Simulation summary

crystal, symmetry, system, method, remark, result
a free-standing (-111) film of 6 cation layers cut from monoclinic (P21/c) ZrO2, -, "bare, doped with 2 Sc for Zr and 1 O vacancy per 44 Å² cell, dopants in the outermost cation layer", one-shot HSE06 on r2SCAN+rVV10 orbitals and geometries, not checked against measurements; the k-mesh can miss a band edge, vacuum level on the side nearer the dopants minus the valence band edge energy 6.87 eV; ionization energy at the surface far from the dopants 7.60 eV; χ (dopant-side surface) 1.78 eV; surface electron affinity on the side of the slab furthest from the dopant atoms 2.50 eV; computed band gap (counting any surface states) 5.1 eV
reaction Pt(CH2CHCH2)2* → Pt(CH2CHCH2)* + CH2CHCH2* on Si-terminated PtSi(011) (axes b < a < c) precovered with 15.8 Si per nm², -, 1.58 nm² cell, RPBE//rev-vdW-DF2, "the surface itself rearranges; the barrier may be far too high, as the path may not begin at the reactant's lowest pose; the search may have missed a lower arrangement of the layer", barrier height from the adsorbed reactant to the transition state 0.83 eV
"SiH₃N(CH₃)₂* splitting into N(CH₃)₂* and SiH₃* on the (111) facet of C54-TiSi₂, Si-terminated, with 8.8 CH₃ per nm² preadsorbed", -, 1.36 nm² cell, harmonic transition-state theory on rev-vdW-DF2, "this method missed its lab check on clean surfaces' barriers; the surface itself rearranges; an adsorbed state may be short-lived; it may split as it lands; the barrier may be far too high, as the path may not begin at the reactant's lowest pose; the layer rearranges into a higher form than its reference, and a lower one may exist; may include a further rebuilding of the surface; the barrier may be far too high, as the top wasn't joined to the reactant; no saddle, as the path falls straight to the products; may be too fast, as any rise to the separated fragments isn't counted", log10 kf(200 °C) in s⁻¹ -13.3; log10 kf(300 °C) in s⁻¹ -9.4; log10 kf(400 °C) in s⁻¹ -6.6
amorphous phase of HfAl₂O₅, -, "one Ar atom, at one cell's bottleneck, in a ring of 4 Al, 1 Hf and 5 O atoms, centred 1.84 Å from the nearest atom of the undisturbed glass, closest contact Ar to O 2.38 Å", PBE0-D3(BJ) on r2SCAN+rVV10 geometries, not checked against measurements; a learned potential made the glass; counted from a lower form of the glass, "diffusion barrier (highest point on the lowest-barrier path through the glass, relative to the lowest-energy site) 2.61 eV"
ordered Hf₀.₅Zr₀.₅O₂, Pc, "hafnium-site tungsten next to hafnium-site magnesium, polar orthorhombic phase, Hf and Zr in alternate (001) planes, charge -1, spin 1/2, about C1 symmetry", r2SCAN on HSE06 geometries, -, integrated spin density summed over all Hf sites 0.01 electrons; integrated spin density summed over all Mg sites 0.00 electrons; integrated spin density summed over all O sites 0.21 electrons; integrated spin density summed over all W sites 0.73 electrons; integrated spin density summed over all Zr sites 0.04 electrons
GeO2 on Ge(001), -, "Ge atom (bonded to 1 H at 1.51 Å, 1 O at 1.78 Å and 2 Ge at 2.41 to 2.42 Å; bonded to the added H; 1.0 Å into the Ge from the interface) at interstitial H (charge -1; 0.1 Å into the amorphous GeO2 from the interface) in a stack", PBEsol ΔSCF on HSE06 geometries, atoms' shifts narrowly missed their lab check; one small model of the interface; includes a wider rearrangement of the stack; atoms move off their sites, Ge 2p core-level binding-energy shift ΔEB from the average peak position inside the pristine germanium 0.03 eV; initial-state contribution to the Ge 2p core-level shift relative to the mean line position inside the defect-free Ge -0.46 eV; final-state shift ΔEFS(Ge 2p) from the mean line inside defect-free Ge 0.49 eV
interstitial C near the interface of amorphous HfO2 on amorphous InGaZn4O7, -, "0.4 Å into the amorphous HfO2 from interface 2, bonded to 3 O at charge +4, bonded to 2 O + 1 Zn at charge +2", TASK, one site in one model; a metastable level in HSE06; not converged with the cell's size; the same calculation in HSE06 missed its lab check, (+3/+2) charge transition level above the VBM of amorphous InGaZn₄O₇ 1.07 eV
H interstitial near the SiO₂–Ge(001) interface, -, "0.4 Å into the amorphous SiO2 from interface 2, bonded to 1 O at charge +1, bonded to 1 O at charge -1", HSE06, "one site in one model; the H stays a proton, with its electrons on the stack's own atoms; this method missed its lab check", "isotropic hyperfine coupling constant A_iso of the 73Ge nucleus with the most spin density, charge state 0 -199.4 MHz"